DFT results

- amorphous silicon oxycarbide with 9% C and no H (modelled as Si42C10O64), reaction Si-C + NH3 → Si-NH2 + H-C of one molecule with one Si-C bond, at one 1.89 Å bond picked as typical, with the attacked Si bonded to 3 O and 1 C, and the leaving C to 4 Si at angles of 107°, 114° and 117° to the bond: r2SCAN on r2SCAN+rVV10 geometries (remark: barely checked against measurements; the glass is a bond-switching model; other bonds change too; probably about 0.2 eV too low, to judge by coupled cluster on molecules; includes the molecule's move from another atom, where it may react more easily) activation energy relative to the molecule's lowest-energy state next to the bond 2.86 eV
- slab model of the monoclinic HfO2 (001) surface (P21/c, free-standing, 8 cation layers), each surface carrying 2 added H2O per 26 Å²: LDA on r2SCAN+rVV10 geometries (remark: not checked against measurements) energy with respect to the bulk monoclinic (P21/c) phase and isolated H2O at 0 K -83.2 meV per cation
- alpha-SnO [P4/nmm], interstitial Al, in the growth that favours it most, with chemical potentials relative to the elements of -4.02 eV for Al: r2SCAN+rVV10 with HSE06 band edges (remark: an unsure finite-size correction; a lower state may be missing; not checked against measurements) formation energy at the VBM for charge state +1 4.24 eV, E_form (E_F at midgap) 4.37 eV
- O atom loss from gaseous TaOF3 to form TaF3: r2SCAN-D4//ωB97X-D3(BJ) (remark: not checked against measurements) bond dissociation energy D_0 8.25 eV
- reaction Cu(iPr-amd)* → Cu(CH3CH(CH2)NC(CH3)NCH(CH3)CH3)* + H* on Al-terminated θ-CuAl2(001), iPr-amd: N,N'-diisopropylacetamidinate: RPBE//rev-vdW-DF2 (remark: this method puts whole depositions too far uphill) reaction energy with each species adsorbed separately 0.29 eV
- reaction Ru(dmpd)* → Ru* + dmpd* on Ru(10-15), dmpd: 2,4-dimethylpentadienyl: rev-vdW-DF2 (remark: an earlier saddle may be higher) ruthenium-carbon distance in the activated complex (bond being broken) 2.69 angstrom, TS imaginary mode frequency with a frozen slab (absolute value) 36 cm⁻¹, net adsorbate charge at the transition state from Bader analysis -0.42 e, ZPE correction to the forward barrier -0.02 eV
- MoF5 + CH3 → MoF4 + CH3F (abstraction, gas phase): ωB97M-V//ωB97X-D3(BJ) (remark: this method missed its lab check on activation energies) enthalpic barrier at 298 K from infinitely separated reactants along the triplet reaction path 36.2 kJ mol⁻¹
- zinc blende indium monophosphide [F-43m], P vacancy defect (Vac_P), charge +2, spin 1/2, about C3v symmetry, nucleus: In with 4 P at 2.55 to 2.59 Å, 3.99 Å from the atom with the most spin, mean of 3 alike: r2SCAN on HSE06 geometries (remark: this charge is never the stable one) integrated spin magnetization in the atom's Voronoi volume 0.004 electrons
- OH-terminated amorphous SiO2 (4.1 OH nm⁻²), reaction O-[C6H15Si]* + HfCl4 → O-HfCl3* + [C6H15Si]Cl at a full inhibitor layer of butyl(dimethylamino)dimethylsilane (bound by SiMe2(nBu)(NMe2) + H* → SiC6H15* + C2H7N; 2.1 per nm²), surface cell area 1.45 nm²: optB88-vdW//r2SCAN+rVV10 (remark: not checked against measurements; one patch of a glass that a learned potential made; the slab has a lower form) E_TS − E(separated reactants) 1.19 eV, reaction barrier from the adsorbed state 2.08 eV, reaction energy with the products still adsorbed, referenced to the separated reactants 0.42 eV, reaction energy between isolated reactants and isolated products 0.99 eV
- splitting of CH3OH* into CH3* and OH* on the (110) face of molybdenum with preadsorbed fluorine at 10.7 × 10¹⁴ cm⁻², supercell area of 1.12 nm²: rev-vdW-DF2 (remark: the layer has a lower arrangement that the search missed; counts from the reactant's rearranged layer; the top may be too high, as its layer is in a higher form than the reactant's) carbon-oxygen distance in the activated complex (bond being broken) 2.24 angstrom, TS imaginary mode frequency with a frozen slab (absolute value) 258 cm⁻¹, net adsorbate charge at the transition state from Bader analysis -0.27 e, ZPE correction to the forward barrier -0.18 eV
- gaseous Ru(O2CH), name: (formato)ruthenium: PBE0-D3(BJ)//ωB97X-D3(BJ) (remark: not checked against measurements; not a one-electron transition, so may not be a spectrum's first strong band) vertical electron affinity 0.95 eV, vertical detachment energy of the anion 1.34 eV
- attack by H2O2, with retention of its O–O bond, that ruptures the In–O bond of an In(OH)F(H2O)-OIn(OH)2(H2O) cluster representing In2O3 in aqueous medium, 3 additional explicit water molecules, 1 M etchant, pathway in which the metal first binds the incoming group: ωB97M-V/SMD//B3LYP-D4 (remark: this method missed its lab check; includes the metal's uptake of water; the metal may hold too few waters; forms with a further bridge, which can be much lower, were left out) reactant complex (RC) electronic energy relative to infinitely separated reactants -119.7 kJ mol⁻¹, ΔE_elec of TS1 (In-O formation) vs. separated reactants -82.8 kJ mol⁻¹, electronic energy ΔE of intermediate 1 (bond unbroken, new ligand other than H₂O on the metal centre) with respect to the free reactants -108.6 kJ mol⁻¹, electronic energy of TS2 (H transfer) relative to the separated reactants -100.9 kJ mol⁻¹, electronic energy of the second reaction intermediate referenced to the free reactants (before bond cleavage, metal bearing a new non-water ligand) -123.4 kJ mol⁻¹, E_el(TS3, In–O breaking and H transfer) − E_el(separated reactants) -65.8 kJ mol⁻¹
- SiCl2(ads) → SiCl(ads) + Cl(ads) on TiSi2(111) (C54 phase, Si termination, Si precoverage 17.6 nm⁻²), supercell area of 1.36 nm²: RPBE//rev-vdW-DF2 (remark: the surface itself rearranges; the layer rearranges into a lower form than its reference; the layer has a lower arrangement that the search missed; the search may have missed a lower arrangement of the layer) activation energy (E_a) relative to the adsorbed reactant state 0.96 eV
- tetragonal (P42/nmc) ZrO2 with Gd on 6.25% of the cation sites and Ta on 6.25% of the cation sites, stress-free, one quasi-random Zr28Gd2Ta2O64 cell: r2SCAN+rVV10 effective coordination of O atoms 3.2, average bond length of O 2.146 angstrom
- the gas-phase dissociative ionization e⁻ + SiCl3(OiPr) → SiCl3⁺ + OiPr + 2 e⁻: PBE0-D3(BJ)//ωB97X-D3(BJ) (remark: not checked against measurements) thermochemical onset at 0 K 12.78 eV
- β-Si3N4(0001) (NH2: 6.0 nm⁻², NH: 6.0 nm⁻²), band of the antisymmetric N-H stretch of weakly hydrogen-bonded NH2 bonded to Si (7 modes per cell) at the reacting site before the step N-H* + MoF6 → N-MoF5* + HF, 1.5 nm² surface cell: r2SCAN+rVV10 average length of the stretching bonds 1.011 angstrom, Cartesian IFC between the bonded atoms in the bond direction 41.8 eV/Å², H···N hydrogen-bond length 2.24 angstrom
- Si(100)-(2×1), with one H on each dimer atom, etch step (*Si)2(*SiH)SiH + HF(g) → (*Si)2(*SiH)SiF + H2(g) (HF replacing H), 1.18 nm² cell: HSE06-D3(BJ)//r2SCAN+rVV10 (remark: r2SCAN+rVV10 missed its lab check on barriers) energy barrier from the adsorbed state 1.45 eV, transition-state energy vs. reactants at infinite separation 1.26 eV, reverse activation energy from the adsorbed products 2.17 eV, overall energy barrier, desorption included (largest energy rise from any state to any later state) 1.45 eV
- amorphous In-Zn oxide (In:Zn = 2:1), Zn atom (bonded to 4 O; 2.98 Å from the defect) at interstitial H (charge +1; as a hydroxyl; nearest metals In at 2.6 Å, In at 2.6 Å, Zn at 2.7 Å, Zn at 2.8 Å and Zn at 3.0 Å): DFT-r2SCAN (remark: not checked against measurements; a learned potential made the glass; includes a lasting rearrangement of the glass; without the cell's charged background, about 0.2 eV higher per unit of positive charge; with the core hole its sign may differ) initial-state ΔBE(Zn 1s) vs. the Zn mean in the defect-free film -0.06 eV, initial-state Zn 1s core-level binding energy shift relative to the same atom in the defect-free structure -0.27 eV
- Si-C bond breaking by aqueous F⁻ etchant on SiC or SiCO (both represented by the Si(CH2SiH3)2(OH)-CH2SiH3 cluster), explicit solvation by 3 further H2O, 1 mol dm⁻³ etchant, by an associative mechanism: PBE0-D3(BJ)/SMD//B3LYP-D4 (remark: this method missed its lab check) G_rel of the reactant complex (RC) at 25 °C, with the infinitely separated reactants set to zero 19.7 kJ mol⁻¹, relative Gibbs energy of the intermediate adduct (25 °C, separated reactants taken as zero) 71.8 kJ mol⁻¹, Gibbs energy at 25 °C of the second transition state, where the Si–C bond is cleaved and hydrogen is transferred, referenced to infinitely separated reactants 150.2 kJ mol⁻¹, relative free energy of the product complex (PC) at 25 °C, with the sum of the isolated reactants set to zero -35.2 kJ mol⁻¹
- amorphous mixed oxide of indium, gallium and zinc in the atomic proportions 2:1:2, O atom (bonded to 1 In and 3 Zn; 3.28 Å from the defect) at interstitial H (charge -1; as a hydroxyl; nearest metals Zn at 2.4 Å, Ga at 2.5 Å, Ga at 2.6 Å, In at 2.8 Å and Ga at 2.8 Å): DFT-r2SCAN (remark: not checked against measurements; a learned potential made the glass; the structure isn't a minimum in HSE06; it may ionize in a larger cell; metals trap two of the electrons, and in HSE06 such forms are almost never as stable as charge +1; includes a lasting rearrangement of the glass; without the cell's charged background, about 0.2 eV higher per unit of positive charge; with the core hole its sign may differ) initial-state ΔBE(O 1s) vs. the O mean in the defect-free film 0.11 eV, initial-state O 1s core-level binding energy shift relative to the same atom in the defect-free structure 0.25 eV
- amorphous mixed oxide of indium, gallium and zinc in the atomic proportions 1:1:2, Zn atom (neighbours O at 1.88, 1.91 and 1.97 Å; nearest metal Ga at 2.88 Å; 2.0 Å from the defect) at an O vacancy (charge +1; the missing O was bonded to 1 Ga and 3 Zn; nearest metals Ga at 1.6 Å, Zn at 2.0 Å, Zn at 2.1 Å, Zn at 2.3 Å and Zn at 3.3 Å): DFT-r2SCAN (remark: not checked against measurements; a learned potential made the glass; the isotropic part lacks core polarization; this form is never the stable one in HSE06) isotropic ⁶⁷Zn hyperfine coupling constant 20.1 MHz, smallest-magnitude principal value of the ⁶⁷Zn hyperfine tensor 12.5 MHz, zinc-67 principal hyperfine parameter A of intermediate magnitude 17.9 MHz, ⁶⁷Zn hyperfine principal value (largest in magnitude) 30.0 MHz
- InGaZnO4 (amorphous, quench rate = 270 K/ps), O atom (bonded to 2 In and 2 Zn; 1.71 Å from the defect) at an O vacancy (charge +2; the missing O was bonded to 3 In and 1 Zn; nearest metals In at 1.8 Å, Zn at 2.2 Å, In at 2.4 Å, In at 2.6 Å and Zn at 3.3 Å): DFT-r2SCAN (remark: such values missed their lab check; a learned potential made the glass; includes a lasting rearrangement of the glass) ¹⁷O NMR quadrupolar coupling parameter C_Q 3.18 MHz, EFG tensor asymmetry 0.68
- magnesium monoxide (MgO) [Fm-3m], (110)[001] shear loading, all other σ_ij = 0: DFT-r2SCAN (remark: on a k-mesh that may miss the band edges) theoretical E_g at 17.5% strain in shear 4.64 eV, theoretical E_g at 21% strain in shear 4.35 eV, theoretical E_g at 24.5% strain in shear 4.03 eV, theoretical E_g at 28% strain in shear 3.71 eV
- transfer of one hydrogen atom from adsorbed CH3C(CH3)CH3 to the Mo/N-terminated β-Mo2N(001) surface to leave adsorbed CH3C(CH2)CH3: harmonic transition-state theory on RPBE//rev-vdW-DF2 log10 of the rate constant of the forward reaction in s⁻¹ at 200 °C 8.0, log10 of the rate constant of the forward reaction in s⁻¹ at 300 °C 9.0, log10 of the rate constant of the forward reaction in s⁻¹ at 400 °C 9.6, 300 °C reverse rate constant per site at unit coverages, log10(k/s⁻¹) 6.3
- Ce:HfO2 in the monoclinic P21/c structure at 12.5% cation substitution, the dopants filling consecutive adjacent cation planes normal to the polar phase's c axis, Hf28Ce4O64 cell at its equilibrium lattice parameters: DFT-HSE06 tr(ε^S)/3 (static, relative) 18.8, lowest eigenvalue of the clamped static dielectric tensor 16.1, intermediate principal low-frequency dielectric constant at constant strain, ionic plus electronic 19.2, largest eigenvalue of the static dielectric tensor at fixed strain 21.0
- vacuum-separated Hf0.5Zr0.5O2 (011) slab containing 8 cation planes and constructed from the non-centrosymmetric orthorhombic structure (space group Pca2_1), polar axis c, Hf and Zr in alternate planes, with 1 × (O²⁻ added on the positive face and O²⁻ taken off on the negative face) per 37 Å² cell: one-shot HSE06 on r2SCAN+rVV10 orbitals and geometries (remark: not checked against measurements; it may have no barrier to the lower form; only metastable; the k-mesh can miss a band edge) ionisation energy of the positively polarised face 7.66 eV, IP on the negative side of the polarization 6.20 eV, electron affinity (positive polarization face) 2.83 eV, E_vac − E_CBM at the negative polar face 1.37 eV, theoretical bandgap (counting any surface states) 4.83 eV
- interstitial Cu in a bond-switching model of normal-density amorphous SiO2, 0 charge state, average over supercells: HSE06 on r2SCAN geometries (remark: not checked against measurements; the glass is a bond-switching model) barrier to diffuse 10 Å from its lowest-energy site 0.46 eV
- non-crystalline Si4O5N2, one Xe atom, most favorable site in one cell, center to nearest glass atom 2.58 Å before insertion, shortest contact after insertion 2.91 Å for Xe–O: r2SCAN on r2SCAN+rVV10 geometries (remark: not checked against measurements; a learned potential made the glass) solution energy E_sol (gas-phase reference, negative = bound) 1.02 eV
- antipolar Pbca HfO2 with a cation-site Sn fraction of 3.12% and an uncompensated O-site vacancy fraction of 1.56%, fully relaxed, single Hf31SnO63 SQS: r2SCAN+rVV10 effective coordination of Sn atoms 5.8, average bond length of Sn 2.307 angstrom, effective coordination of Hf atoms 6.8, average bond length of Hf 2.131 angstrom, effective coordination of O atoms 3.4, average bond length of O 2.132 angstrom
- zinc-blende AlAs [F-43m], O on As's site: DD-RSH-CAM (remark: a charge may not be stable; this method missed its lab check on levels) emission linewidth at 300 K for hole capture by the 0 charge state 0.40 eV
- hexagonal lanthanum sesquioxide, O vacancy defect (Vac_O), oxygen site having 4 lanthanum neighbours, mean distance 2.39 Å, excess of spin-up over spin-down worth 0 μB at charge +2 and 1 μB at charge +1, charge +1 relaxed to a metastable form: DFT-HSE06 (2+/+) thermodynamic transition level above the valence band edge 3.79 eV, (2+/+) thermodynamic transition level below the conduction band edge 1.44 eV
- 2H-tungsten(IV) selenide, tungsten divacancy (Vac_W–Vac_W), 2H polytype, experimental lattice constants, charge state 0: DFT-r2SCAN Bader charge of one Se atom 0.7 Å from the defect center -0.12 e, Bader charge of one Se atom 2.0 Å from the defect center -0.11 e, Bader charge of one W atom 2.6 Å from the defect center 1.13 e, Bader charge of one Se atom 3.0 Å from the defect center -0.52 e, Bader charge of one Se atom 3.1 Å from the defect center -0.48 e, Bader charge of one Se atom 3.3 Å from the defect center -0.40 e